{"compound": "α-Si3N4", "space_group": "P31c", "system": "+2.4% biaxial strain in the (0001) plane", "method": "GFN1-xTB (tight binding)", "elastic strain energy [meV/atom]": 14.03, "mean biaxial stress (tension positive) [GPa]": 8.142}